Q: What does GGA-PBEsol give for the (001) surface of In$_{2}$BiTe [Cmcm] (12.4 Å thick layer) (remark: doubtful)?
A: The density of states within about 0.2 eV of the Fermi level is 0.304 states/eV per atom.

Task: estimate the v2-sregTM result for the (010) surface of SrAgAl2Si [Imm2] (10.9 Å film).
Answer: density of states within about 0.2 eV of the Fermi level 0.369 states/eV per atom

Task: estimate the HSE result for the (11-20) surface of Ti4InGeC2 [P-6m2] (6.2 Å film).
Answer: density of states within about 0.2 eV of the Fermi level 0.402 states/eV per atom

Q: What does r²SCAN give for BaO$_{4}$ [C2/c]?
A: The density of states within about 0.2 eV of the Fermi level is 1.104 states/eV per atom.

Task: estimate the r²SCAN result for Mg4YPt5 [P4/mmm].
Answer: density of states within about 0.2 eV of the Fermi level 0.235 states/eV per atom

Task: estimate the HISS result for the (11$\bar{2}$0) surface of PdAuNiSn$_{2}$ [P3m1] (8.7 Å thick layer).
Answer: density of states within about 0.2 eV of the Fermi level 0.318 states/eV per atom

Q: What does r²SCAN give for the (100) surface of SrZn$_{2}$InGa [I4mm] (8.8 Å thick layer)?
A: The density of states within about 0.2 eV of the Fermi level is 0.435 states/eV per atom.

Q: What does HSE12s give for the (11$\bar{2}$0) surface of VHfNbC$_{3}$ [P3m1] (9.4 Å thick layer)?
A: The density of states within about 0.2 eV of the Fermi level is 0.328 states/eV per atom.

Task: estimate the r2SCAN-L result for K$_{3}$WS$_{4}$ [I$\bar{4}$3m].
Answer: density of states within about 0.2 eV of the Fermi level 0.729 states/eV per atom

Task: estimate the r²SCAN result for the (110) surface of ZrTa$_{5}$Nb$_{4}$ [P4/mmm] (9.3 Å thick layer).
Answer: density of states within about 0.2 eV of the Fermi level 1.292 states/eV per atom

Task: estimate the GGA-PBEsol result for the (100) surface of Ir$_{8}$Ni [I4/mmm] (8.1 Å thick layer).
Answer: density of states within about 0.2 eV of the Fermi level 1.284 states/eV per atom

Q: What does r2SCAN+SOC give for VMo2B2 [P4/mbm]?
A: The density of states within about 0.2 eV of the Fermi level is 0.458 states/eV per atom.